Computed values

isolated P⁰–Se⁰ atom pair, lowest electronic state found, head-on collision, vs. center-of-mass energy by scalar-relativistic ωB97M-V (remark: not checked against measurements) => distance of closest approach (at 1 eV) 1.609 Å, distance of closest approach (at 3 eV) 1.553 Å, distance of closest approach (at 10 eV) 1.429 Å, distance of closest approach (at 30 eV) 1.244 Å, distance of closest approach (at 100 eV) 0.973 Å, distance of closest approach (at 300 eV) 0.722 Å
amorphous In-Ga-Zn oxide (In:Ga:Zn = 2:1:2), metal with a share of the trapped electrons at an O vacancy (charge 0) by DFT-r2SCAN (remark: such values missed their lab check, which had only other elements; a learned potential made the glass; some sites may ionize in a larger cell) => size of the quadrupole coupling C_Q of ¹¹⁵In (mean over 12 sites where that is In) 208 MHz, size of the quadrupole coupling C_Q of ¹¹⁵In (lowest of 12 sites where that is In) 67 MHz, size of the quadrupole coupling C_Q of ¹¹⁵In (highest of 12 sites where that is In) 368 MHz, scatter (1σ) of the size of the quadrupole coupling C_Q of ¹¹⁵In (over 12 sites where that is In) 102 MHz, size of the quadrupole coupling C_Q of ¹¹⁵In (mean over the 7 sites where it's bonded to 4 O) 199 MHz, size of the quadrupole coupling C_Q of ¹¹⁵In (mean over the 3 sites where it's bonded to 5 O) 143 MHz